the hcp Ru symmetric tilt grain boundary with boundary plane (11$\bar{2}$1) and tilt axis [1$\bar{1}$00] (pulled along its normal at 0 K with the lateral lattice held, 40-site bicrystal 4.7 Å across at its narrowest with boundaries 13 Å apart, 450 eV cutoff, strain counted from the clean bicrystal's length) was studied in r2SCAN meta-GGA, where its distance between the Ru-Ru neighbours that the load stretches most (at the highest stress) equals 3.47 Å, its radius of the largest void, to the nearest nucleus (at the highest stress) equals 2.0 Å and its largest lateral slip between neighbouring atoms (at the highest stress) equals 0.4 Å.